DFT results

With HSE06 (VASP, unrelaxed), we obtain for an amorphous Ti0.33(Si,Ge)0.67 contact on Si0.5Ge0.5 (sample 4) with As in place of the plane-2 Si atom at site 3 (adjacent to 1 Ti, 3 Ge and 1 Si) a segregation energy from the bulk of -0.33 eV and a shift of the electron barrier of -0.338 eV.

With r²SCAN (our DFT code, unrelaxed, k points: 4), we obtain for the P-for-Si substitution in layer 2 of a-Ni0.50(Si,Ge)0.50/Si0.5Ge0.5 interface sample 4 (site 1, NN: 3 Ge + 1 Si) a segregation energy from the bulk of -0.99 eV and a shift of the electron barrier of -0.357 eV.

Calculations on the Se_Ge substitutional defect with 1 Ti, 2 Ge and 1 Si nearest neighbors at site 3 in plane 1 of Si0.5Ge0.5/a-Ti0.33(Si,Ge)0.67 interface sample 2 with HSE06 + SOC yield a segregation energy from the bulk of -1.63 eV and a shift of the electron barrier of -0.682 eV.

With a tunnelling model on HSE06 (VASP, unrelaxed), we obtain for the P-for-Si substitution in layer 1 of a-Ti0.50(Si,Ge)0.50/Si0.5Ge0.5 interface sample 15 (site 1, NN: 3 Ge + 1 Si) a log10 of the contact resistivity in Ω cm² of -9.15.